Compound; Space group; System; Theory; Result
Fe₄CoNiPd₂Al₈; I4/mmm, No. 139; -; r2SCAN; "maximum local magnetic moment 2.39 Bohr magnetons; saturation magnetic polarisation Js 0.15 T; unsigned degree of spin polarisation at EF 8 %; energy gain of the FM state over the most stable alternative spin configuration -93 meV per magnetic atom"
melonite (nickel ditelluride); -; reaction: uptake_S; the RPA on a reaction (on r2SCAN's orbitals); energy released on reaction with solid S (RPA) 0.15 eV per S atom